La3Pd4Ge4 in #12, Ga-for-Ge substitution (5-fold site), 1-in-12 replacement / HSE06 / electronic density of states near the Fermi level (within about 0.4 eV) 0.484 states/eV per atom
Pt2S2SeTe in #10, neutral Se vacancy, 24-atom supercell / r2SCAN+rVV10 / electronic density of states near the Fermi level (within about 0.4 eV) 0.322 states/eV per atom
La4Ag3Zn in #123, Au-for-Zn substitution, 1-in-4 replacement / mBEEF / electronic density of states near the Fermi level (within about 0.4 eV) 0.890 states/eV per atom
IrCuAl2 in #67, Pb-for-Ir substitution, Pb doping level: 25% / HSE06 / electronic density of states near the Fermi level (within about 0.4 eV) 0.214 states/eV per atom
Pd3NiSi4 in Pm, neutral Ni vacancy, 32-atom cell / r²SCAN / electronic density of states near the Fermi level (within about 0.4 eV) 0.271 states/eV per atom
MgVRuCo in #216, neutral Co vacancy, 32-atom supercell / r2SCAN+rVV10 (remark: doubtful: the average over energy may be far from the value at the Fermi level itself, and can even change the other way) / electronic density of states near the Fermi level (within about 0.4 eV) 0.438 states/eV per atom
D019 MoCo3, Rh-for-Mo substitution, 1-in-6 replacement / PBEsol / electronic density of states near the Fermi level (within about 0.4 eV) 1.077 states/eV per atom / spin polarisation of the electronic states near the Fermi level 1.07 % / total spin moment m_s of the cell 8.996 Bohr magnetons / highest spin moment of any atom 0.646 Bohr magnetons
Pd6CuGa in #123, neutral N interstitial, 32-atom supercell / r2SCAN+D3(BJ)-ATM (remark: doubtful: the cells may differ in a second way, such as a distortion that only some of them made, so their differences needn't come from the stated change) / electronic density of states near the Fermi level (within about 0.4 eV) 0.791 states/eV per atom
Sc5Sb2As2S in #44 / rMS-RPBEl / electronic density of states near the Fermi level (within about 0.4 eV) 0.250 states/eV per atom
Ag3O4 in #14 / LDA / electronic density of states near the Fermi level (within about 0.4 eV) 0.431 states/eV per atom
HfZr3Se4Te4 in #8 / optB88-vdW / electronic density of states near the Fermi level (within about 0.4 eV) 0.230 states/eV per atom
V2ReMoS8 in Pmm2, neutral Mo interstitial, 24-atom cell / vdW-DF-cx / electronic density of states near the Fermi level (within about 0.4 eV) 0.352 states/eV per atom / spin polarisation of the electronic states near the Fermi level -9.40 % / total spin moment m_s of the cell 3.003 Bohr magnetons / highest spin moment of any atom 1.965 Bohr magnetons
Ni3Bi2Se2 in #199, Te-for-Se substitution, 1-in-8 replacement / optB88-vdW / electronic density of states near the Fermi level (within about 0.4 eV) 0.363 states/eV per atom
In2PSb in P3m1, Sn substituting for P, 1 in 9 / PBEsol / electronic density of states near the Fermi level (within about 0.4 eV) 0.162 states/eV per atom
Nb2Mo3N5 in #187, neutral Mo vacancy (site 1 of 2), 40-atom supercell / PBEsol / electronic density of states near the Fermi level (within about 0.4 eV) 0.377 states/eV per atom
Pt2Ni3CuAl6 in Cm / SG4 / electronic density of states near the Fermi level (within about 0.4 eV) 0.314 states/eV per atom
La8SnBi4Te3 in R-3m / LDA / electronic density of states near the Fermi level (within about 0.4 eV) 0.327 states/eV per atom
MnCuGa in P-62m, Ge substituting for Ga, 1 in 9 / r²SCAN / electronic density of states near the Fermi level (within about 0.4 eV) 0.435 states/eV per atom / spin polarisation of the electronic states near the Fermi level -33.44 % / highest spin moment of any atom 3.536 Bohr magnetons
Co21Ga2B6 in #225 / HSE06 (remark: doubtful: the cells may be in different spin or electronic states, so their differences needn't come from the stated change) / electronic density of states near the Fermi level (within about 0.4 eV) 0.290 states/eV per atom / spin polarisation of the electronic states near the Fermi level -38.75 % / highest spin moment of any atom 2.262 Bohr magnetons
PtAuAl4 in #123, neutral Au vacancy, 24-atom supercell / MS-B86bl / electronic density of states near the Fermi level (within about 0.4 eV) 0.390 states/eV per atom
Al6N4PSb in Cm / mBEEF / electronic density of states near the Fermi level (within about 0.4 eV) 0.090 states/eV per atom
Sc6RuTe2 in #157, P-for-Te substitution, 1-in-6 replacement / HSE06 / electronic density of states near the Fermi level (within about 0.4 eV) 0.614 states/eV per atom
Zr4NiSi4 in #12, neutral Si vacancy (9-fold site), 27-atom supercell / r²SCAN (remark: doubtful: the average over energy may be far from the value at the Fermi level itself, and can even change the other way) / electronic density of states near the Fermi level (within about 0.4 eV) 0.545 states/eV per atom
Nb5Si3 in P63/mcm / r2SCAN-L / electronic density of states near the Fermi level (within about 0.4 eV) 0.706 states/eV per atom
Cu3Zn in #139 / SCAN+rVV10 / electronic density of states near the Fermi level (within about 0.4 eV) 0.267 states/eV per atom
CaLa3Fe4O12 in Pm, neutral La-on-Fe antisite (site 2 of 2), 40-atom cell / PBEsol / electronic density of states near the Fermi level (within about 0.4 eV) 0.390 states/eV per atom / spin polarisation of the electronic states near the Fermi level -77.56 % / total spin moment m_s of the cell 20.71 Bohr magnetons / highest spin moment of any atom 3.300 Bohr magnetons
ordered Ta0.5Nb0.5Sn2 in #140, neutral Nb-on-Sn antisite defect, 24-atom supercell / MS-PBEl / electronic density of states near the Fermi level (within about 0.4 eV) 0.602 states/eV per atom
Sc6Pd5In in #12 / HSE03 / electronic density of states near the Fermi level (within about 0.4 eV) 0.552 states/eV per atom
Ce5Si3 in I4/mcm / PBEsol / electronic density of states near the Fermi level (within about 0.4 eV) 3.271 states/eV per atom / spin polarisation of the electronic states near the Fermi level 34.93 % / highest spin moment of any atom 0.571 Bohr magnetons
Zr3InCN in #164, neutral Zr-on-In antisite defect, 36-atom supercell / HSE03 / electronic density of states near the Fermi level (within about 0.4 eV) 0.373 states/eV per atom
La8As3PSe4 in #166 / r²SCAN / electronic density of states near the Fermi level (within about 0.4 eV) 0.424 states/eV per atom
Mo3Se3I in #148, neutral I-on-Mo antisite defect, 28-atom supercell / PBEsol / electronic density of states near the Fermi level (within about 0.4 eV) 0.484 states/eV per atom